Calculated properties

Q: What does DFT (r2SCAN) give for YSc₂Sn (P4/mmm, No. 123)?
A: The mean Y Bader volume is 20.4 Å³, the mean Sc Bader volume is 18.7 Å³ and the mean Sn Bader volume is 42.4 Å³.